Within r²SCAN, interstitially incorporated In in amorphous SiO₂ (charge +3, Fermi level at the gap centre, ⟨lowest-energy site⟩ averaged over the simulation cells) (remark: not checked against measurements; a learned potential made the glass) is found to have a dissolution energy relative to bulk In of 6.62 eV and a solution energy relative to an isolated In atom of 4.23 eV.